Calculated properties

MN12-SX run on monoclinic Ge2P6SiZn3 (C2, No. 5) finished: calculated band gap = 0.84 eV
HISS+SOC run on tetragonal AgScTe2 (P-42_1m, No. 113), (001) slab, 13.7 Å thick film finished: calculated band gap = 1.68 eV